DFT results

At the DFT (PBEsol) level, the (11-20) surface of HfTe in P-6m2 (9.2 Å film) shows an E_vac − EF of 3.65 eV.
At the hybrid DFT (HSE06) level, the (11-20) surface of Nb4AgSnC2 in P-6m2 (7.9 Å slab) shows an E_vac − EF of 3.70 eV.
At the DFT (r2SCAN) level, the (10-10) surface of ordered InP0.5Sb0.5 in P-3m1 (3.4 Å slab) shows an E_vac − EF of 4.61 eV.
At the hybrid DFT (HSE06) level, the (100) surface of MgAg2Cu in I-4m2 (7.9 Å slab) shows an E_vac − EF of 3.84 eV.